First-principles data

r2SCAN+rVV10//rev-vdW-DF2 predicts that Zn(C2H5)2 adsorbed on the Ir(111) surface precovered with 15.5 × 10^14 Zn atoms/cm² (surface cell area 1.03 nm²) (remark: the same calculation in rev-vdW-DF2 missed its lab check on clean surfaces; an adsorbed state may be short-lived; it may split as it lands) has a coverage-induced change in adsorption energy from the clean surface (positive if weaker) of 1.80 eV.